Computed values

PBEsol ΔSCF on r²SCAN+rVV10 geometries gives a Cl atom (in Cl5Si2; bonded to Si; accepting an H bond from O; Cl-Si 2.19 Å; one of 3 alike) of the adsorbed product of the step O-H* + Si2Cl6 → O-Si(SiCl3)Cl2* + HCl (SiCl3 = trichlorosilyl) on hydroxyl-terminated α-Al2O3(0001) at a bridging OH coverage of 15.3 nm⁻² (coverage 0.73 per nm²) (remark: its lab check passed, but had no case like this; the product may have lower forms) a binding energy E_b of the chlorine 2p3/2 level with respect to the vacuum level of the surface without adsorbates (calibrated to one measured line) of 202.50 eV.